Within r2SCAN, CoFeHf₄P₂ (space group Pm) is found to have a magnetic moment per atom of 0.0 μB per atom.
La2EuB10O19 (space group C2) was studied in r2SCAN, where its magnetic moment per atom equals 0.2 μB per atom.
F₆MgRbZn (space group Imma) was studied in r2SCAN, where its magnetic moment per atom equals 0.1 μB per atom.
Within r²SCAN+U, BiCuTeO6 (space group P42nm) is found to have a magnetic moment per atom of 0.0 μB per atom.